DFT results

| formula | case | functional | remark | occupied defect Kohn–Sham eigenvalue relative to the CBM, charge 0 [eV] |
|---|---|---|---|---|
| V_O defect in amorphous In-Hf oxide, In/Hf = 5/1 | mean over sites | r2SCAN | a learned potential made the glass; probably too shallow; leaves out levels buried in the valence band, so may be too shallow; some of its traps are shallow in r2SCAN, and may ionise in a larger cell | -0.63 |
| V_O defect in amorphous In-Mg-Zn oxide, In/Mg/Zn = 3/1/2 | mean over sites | HISS | a learned potential made the glass; leaves out levels buried in the valence band, so may be too shallow; some of its traps are shallow in r2SCAN, and may ionise in a larger cell | -1.50 |